an O vacancy near the interface of amorphous Al2O3 on amorphous SiO2, 2.6 Å into the amorphous Al2O3 from interface 1 / r2SCAN (remark: one site in one model; shallow levels aren't counted; includes a wider rearrangement of the stack; a lower structure may be missing) / q(EF = E_VBM), a-Al2O3 2 e / thermodynamically stable charge state for EF at the a-Al2O3 CBM -2 e